First-principles data

When Nb on Si's site in TiSi2 (Fddd) (rich limits set by the pure elements or spontaneous vacancies, ignoring other compounds) is calculated with r2SCAN (remark: not checked against measurements), the Nb impurity formation energy in the Ti-rich limit, referenced to bulk Nb is 0.64 eV and the Nb impurity formation energy in the Si-rich limit, referenced to bulk Nb is 1.43 eV.
When an excess Ge atom in non-crystalline WN (seeded in the largest open-volume sites and relaxed, site-averaged) is calculated with r2SCAN (remark: not checked against measurements; a learned potential made the glass), the insertion energy relative to bulk Ge is 1.30 eV.
We ran PBEsol on r2SCAN geometries on a Mo atom occupying a Si lattice site in TaSi2 (P6_222, #180) (rich conditions defined by equilibrium with the elemental solids or by vacancy formation energies falling to zero, other intermetallic or compound phases disregarded) (remark: not checked against measurements) and found that its Mo impurity formation energy in the Ta-rich limit, referenced to bulk Mo is 1.59 eV and its Mo impurity formation energy in the Si-rich limit, referenced to bulk Mo is 2.46 eV.
When O trapped at a vacancy of Al in CuAl2 (I4/mcm) (O next to 3 Al, including the vacancy's formation, O taken from H2O with release of H2, removed Al referred to the pure element) is calculated with RPBE on rescaled r2SCAN geometries (remark: not checked against measurements), the solution energy without ZPE correction is 0.03 eV and the solution energy with zero-point vibrational energy (ZPVE) evaluated at the r2SCAN level is -0.17 eV.
We ran r2SCAN on Cl trapped at a vacancy of Al in AlNi (Pm-3m, #221) (Cl coordinated by 8 Ni and 5 Al, vacancy formation energy included, Cl from HCl releasing H2, removed Al referenced to elemental Al) (remark: not checked against measurements) and found that its solution energy without ZPE correction is 5.08 eV and its zero-point-corrected energy of solution ΔE_sol is 5.06 eV.
We ran PBEsol on rescaled r2SCAN geometries on F trapped at a vacancy of Al in TiAl3 (I4/mmm) (the lowest of the inequivalent Al sites, F next to 2 Ti and 2 Al, including the vacancy's formation, F taken from HF with release of H2, removed Al referred to the pure element) (remark: not checked against measurements) and found that its solution energy without ZPE correction is 2.26 eV and its solution energy with zero-point vibrational energy (ZPVE) evaluated at the r2SCAN level is 2.19 eV.
When one Kr atom in AlN in the amorphous state (guest in the most stable position of one cell, its centre 1.98 Å from the nearest atom of the empty glass, nearest guest–host pair Kr–N at 2.63 Å) is calculated with rev-vdW-DF2 on r2SCAN+rVV10 geometries (remark: not checked against measurements; a learned potential made the glass; bonds of the glass change), the E_sol (vs. free gas, < 0 if bound) is 3.10 eV.
When an excess Sb atom dissolved in fluorosilicate glass (SiOF) at 7% F (total charge +2, EF halfway between the band edges, sample mean over cells with the metal at each cell's lowest-energy site) is calculated with r2SCAN+rVV10 on r2SCAN geometries (remark: not checked against measurements; the glass is a bond-switching model), the insertion energy relative to bulk Sb is 4.81 eV and the dissolution energy with respect to a free Sb atom is 2.02 eV.
When Ag at a substitutional site in Cu (Fm-3m, #225) is calculated with optB86b-vdW on r2SCAN geometries (remark: not checked against measurements), the E_sol(Ag) vs. bulk Ag is 0.46 eV.
We ran PBEsol on r2SCAN geometries on Cu on Ti's site in TiAlN2 (I41/amd) (an ordered alloy) (remark: not checked against measurements) and found that its E_sol(Cu), μ_Cu = E_bulk(Cu), μ_Ti = E_bulk(Ti) is 4.52 eV.
We ran DD-PBE0 on r2SCAN geometries on an excess Ru atom in non-crystalline Nb2O5 (defect charge 0, energetically preferred site of each cell, arithmetic mean over cells) (remark: not checked against measurements; a learned potential made the glass; the glass settled further in some cells) and found that its dissolution energy with respect to a free Ru atom is -3.65 eV.
When a B interstitial defect in TaC (Fm-3m, #225) (lowest-energy site, B coordinated by 3 C and 1 Ta, referenced to α-rhombohedral B) is calculated with PBEsol on rescaled r2SCAN geometries (remark: not checked against measurements), the solution energy without ZPE correction is 3.68 eV.
We ran r2SCAN on r2SCAN+rVV10 geometries on one H2O molecule in densified SiO2 glass (guest in the most stable position of one cell, its centre 2.06 Å from the nearest atom of the empty glass, nearest guest–host pair H–O at 1.47 Å) (remark: not checked against measurements; the glass is a bond-switching model) and found that its E_sol (vs. free gas, < 0 if bound) is -0.22 eV.
When an extra Al atom in amorphous SiOCN with 11% H (charge +1, Fermi level at mid-gap, mean over cells' lowest sites) is calculated with DD-PBE0 on r2SCAN geometries (remark: not checked against measurements; the glass is a bond-switching model), the dissolution energy with respect to a free Al atom is -3.22 eV.
We ran r2SCAN+rVV10 on r2SCAN geometries on a single Cu atom inserted into an amorphous SiCN:H network with 39 at.% H (defect charge 0, energetically preferred site of each cell, arithmetic mean over cells) (remark: not checked against measurements; the glass is a bond-switching model) and found that its insertion energy relative to bulk Cu is 1.95 eV and its dissolution energy with respect to a free Cu atom is -2.19 eV.
When an Al atom occupying a Zr lattice site in ZrB2 (P6/mmm, #191) (rich conditions defined by equilibrium with the elemental solids or by vacancy formation energies falling to zero, other intermetallic or compound phases disregarded) is calculated with PBEsol on r2SCAN geometries (remark: not checked against measurements; may not be converged with the cell's size), the Al impurity formation energy in the Zr-rich limit, referenced to bulk Al is 3.56 eV and the Al impurity formation energy in the B-rich limit, referenced to bulk Al is 0.32 eV.
We ran RPBE on rescaled r2SCAN geometries on a F interstitial defect in Ta (Im-3m, #229) (energetically preferred site, F with 6 neighboring Ta, referenced to F2 gas) (remark: not checked against measurements) and found that its solution energy without ZPE correction is -1.00 eV and its solution energy with zero-point vibrational energy (ZPVE) evaluated at the r2SCAN level is -0.97 eV.
We ran RPBE on r2SCAN geometries on a Si interstitial defect in Ta2C (P-3m1, #164) (remark: not checked against measurements; it pushes an atom of C off its site) and found that its E_sol(Si) vs. bulk Si is 3.74 eV.
When interstitial Ru in MoSi2 (I4/mmm) is calculated with r2SCAN (remark: not checked against measurements; may not be converged with the cell's size), the E_sol(Ru) vs. bulk Ru is 5.50 eV.
We ran r2SCAN+rVV10 on rescaled r2SCAN geometries on a F interstitial defect in Ti2N (P4_2/mnm, #136) (energetically preferred site, F with 6 Ti and 2 N neighbors, HF as the F source, H2 released) (remark: not checked against measurements) and found that its solution energy without ZPE correction is -0.16 eV and its solution energy with zero-point vibrational energy (ZPVE) evaluated at the r2SCAN level is -0.22 eV.
When an excess Ge atom in non-crystalline Al2O3 (total charge +2, EF halfway between the band edges, sample mean over cells with the metal at each cell's lowest-energy site) is calculated with DD-PBE0 on r2SCAN geometries (remark: not checked against measurements; a learned potential made the glass), the dissolution energy with respect to a free Ge atom is -3.09 eV.
When an excess Al atom in non-crystalline Al3O3N (total charge +1, EF halfway between the band edges, sample mean over cells with the metal at each cell's lowest-energy site) is calculated with PBEsol on r2SCAN geometries (remark: not checked against measurements; a learned potential made the glass), the insertion energy relative to bulk Al is 0.07 eV and the dissolution energy with respect to a free Al atom is -3.74 eV.
When an excess In atom in non-crystalline Ta50Si20N30 (seeded in the largest open-volume sites and relaxed, site-averaged) is calculated with RPBE on r2SCAN geometries (remark: not checked against measurements; a learned potential made the glass; the glass settled further at some sites), the insertion energy relative to bulk In is 1.79 eV.
When one Cl2 molecule in PSG with a 1:8 P:Si atomic ratio (modeled as Si32P4O74) (guest in the most stable position of one cell, its centre 3.14 Å from the nearest atom of the empty glass, nearest guest–host pair Cl–O at 2.94 Å) is calculated with r2SCAN on r2SCAN+rVV10 geometries (remark: not checked against measurements; the glass is a bond-switching model), the E_sol (vs. free gas, < 0 if bound) is -0.08 eV.